Computed values

With HSE12s, we obtain for AlNiAgTi (F-43m) (fixed TiRhNiAl cell) a theoretical bandgap energy of 0.0 eV. Calculations on cristobalite-type PNO (I2_12_12_1) with BEEF-vdW yield a theoretical bandgap energy of 5.3 eV. With LDA, we obtain for ordered Ga0.5Al0.5P0.5Sb0.5 (I2_12_12_1) a theoretical bandgap energy of 0.5 eV. With rev-vdW-DF2, we obtain for ZnMg2N2 (I4/mmm) (at p = 4 GPa) a theoretical bandgap energy of 0.3 eV. With HSE06, we obtain for Be4Se3O (P-43m) a theoretical bandgap energy of 2.5 eV. Calculations on Ti2VC3 (P4/mmm) with PBEsol+DMFT yield a theoretical bandgap energy of 0.0 eV. Calculations on dialuminum trisulfide (Imm2) with HSE06 yield a theoretical bandgap energy of 3.1 eV. In experiments on Al2S3 (wurtzite), the band gap is 4.1 eV (298 K). With HSE06, we obtain for PdCoSrBaN (Imma) a theoretical bandgap energy of 0.0 eV. With r²SCAN+rVV10, we obtain for Lu2OSeF2 (R-3m) a theoretical bandgap energy of 3.1 eV. With HISS+SOC, we obtain for AgPdZrMg (F-43m) a theoretical bandgap energy of 0.0 eV. Calculations on AlGa3Ca (I4mm) (at p = 4 GPa) with PBEsol yield a theoretical bandgap energy of 0.0 eV. With HSE06, we obtain for AlGaSSe2 (Cc) (-4.5% (001) biaxial strain) a theoretical bandgap energy of 3.2 eV. Calculations on 1T-platinum disulphide with LDA yield a theoretical bandgap energy of 0.4 eV. Experimentally, it has a band gap of 0.95 eV (layer-type structure). With HSE06+D3(BJ), we obtain for 3R-moly disulfide (uniaxial strain ε = +3% along [0001]) a theoretical bandgap energy of 1.6 eV. Calculations on Mg2Ge2P3Sb (C2) with PBEsol yield a theoretical bandgap energy of 0.9 eV. Calculations on RuNi5Nb4Ti2 (I4mm) with BEEF-vdW yield a theoretical bandgap energy of 0.0 eV. With r²SCAN+D3(BJ)-ATM, we obtain for ordered IrPTe0.75S0.25 (R3) a theoretical bandgap energy of 1.2 eV. Calculations on NbCu2TlS4 (Ama2) with r²SCAN+SOC yield a theoretical bandgap energy of 1.7 eV. With HSE06, we obtain for ordered Ge0.125Si0.875 (R3m) a theoretical bandgap energy of 1.1 eV. Calculations on CdCaNaSb (F-43m) (fixed NaCaCdBi cell) with r2SCAN yield a theoretical bandgap energy of 0.2 eV. With vdW-DF3-opt2, we obtain for ordered Ge0.6Sn0.4Se0.8Te0.2 (R3m) a theoretical bandgap energy of 0.3 eV. With LDA, we obtain for AuLiC2 (P-6m2) a theoretical bandgap energy of 0.8 eV. Calculations on ordered Cd0.2Hg0.8Se0.6Te0.4 (Imm2) (+1.6% (001) biaxial strain) with PBEsol yield a theoretical bandgap energy of 0.0 eV. With HSE06, we obtain for Rb2MoCl4Br2 (I4/mmm) a theoretical bandgap energy of 1.4 eV.